DFT results

rock salt HfC (110) surface (Fm-3m), 9.8 Å film by DFT (PBEsol) → surface energy σ 3.9 J/m^2; vs expt.: HfC (phase not stated): mean surface energy 1.825 J/m² (1773 K, multiphase equilibrium)
B20 CoSi (001) surface, 8.8 Å film by DFT (PBEsol) → surface energy σ 2.3 J/m^2
MgV$_{2}$O$_{6}$ (010) surface (C2/m), 6.9 Å film by LAK (remark: doubtful: it includes the strain energy of another functional's geometry) → surface energy σ 0.6 J/m^2
C7Si (P3m1), (11-20) surface, 5.3 Å film by non-SCC DFTB+LJ (tight binding) → surface energy σ -0.4 J/m^2
FeB-type TiSi (Pnma), (001) surface, 5.0 Å film by DFT (PBE) (remark: doubtful: it includes the strain energy of another functional's geometry) → surface energy σ 2.5 J/m^2
K$_{2}$PdCl$_{6}$ (111) surface (Fm-3m), 11.5 Å film by PET-OMat-S+D3(BJ) (machine-learned potential) → surface energy σ 0.2 J/m^2
InGa2N3 (Cmc21), (100) surface, 14.9 Å film by PET-OMAD-S (machine-learned potential) → surface energy σ 1.7 J/m^2
beta-Ga2Se3 (Cc), (010) surface, 6.0 Å film by PET-OMAD-S+D3(BJ) (machine-learned potential) → surface energy σ 0.6 J/m^2
Zr$_{2}$NbCN$_{2}$ (010) surface (Imm2), 4.5 Å film by DFT (r2SCAN) → surface energy σ 1.6 J/m^2
A-type Lu2O3 (P-3m1), (0001) surface, 5.7 Å film by PET-OMAD-S (machine-learned potential) → surface energy σ 0.4 J/m^2
TiNiSi$_{2}$ (100) surface (Pmn2$_{1}$), 3.8 Å film by DFT (r2SCAN) (remark: doubtful: it includes the strain energy of another functional's geometry) → surface energy σ 1.6 J/m^2
Na$_{2}$CuF$_{4}$ (010) surface (P2$_{1}$/c), 4.6 Å film by DFT (PBEsol) → surface energy σ 0.3 J/m^2